[r2SCAN] Lu2Ir2Te (No. 166): mass density = 12.11 g cm⁻³, energy above the lowest-energy combination of other phases = 59 meV/atom, cohesive energy per atom = 6.12 eV per atom, density of states at the Fermi level = 0.30 per eV per atom